We ran HSE06-D3(BJ)//r2SCAN+rVV10 on the reaction Hf(OiPr)2* + 2 F* → Hf vacancy + HfF2(OiPr)2(g) at a top Hf atom (originally bonded to 6 F; already out on the surface, 6.3 Å from its lattice site) on fluorine-terminated m-HfO2(-111) with a F surface density of 18.3 nm⁻² (rebuilt surface, 1.31 nm² simulation cell) (remark: not checked against measurements; includes a rearrangement of the surface; the surface has many rebuilt forms, and lower ones may exist; the surface is metastable, as it has a lower form) and found that its energy change on desorption of the etch product is 3.22 eV.